monoclinic HfO2 [P21/c], C on O's site next to interstitial Cu
functional: PBE0
remark: a level of C_O–Cu_i may be missing
binding energy (positive if they attract) (C_O(-1) + Cu_i(+1) → C_O–Cu_i(0)): 1.72 eV
binding energy (positive if they attract) (C_O(-2) + Cu_i(+1) → C_O–Cu_i(-1)): 1.81 eV